First-principles data

aluminium nitride (AlN), zirconium-gallium pair (Zr_Al–Ga_Al), charge 0, spin 1/2, about Cs symmetry, nucleus: Al with 4 N at 1.85 to 1.90 Å, 3.21 Å from the atom with the most spin, mean of 2 alike by r²SCAN on HSE06 geometries (remark: the isotropic part lacks core polarization) => ²⁷Al isotropic hyperfine coupling constant 21.8 MHz, ²⁷Al dipolar hyperfine coupling b (A_∥ = a_iso + 2b) 1.45 MHz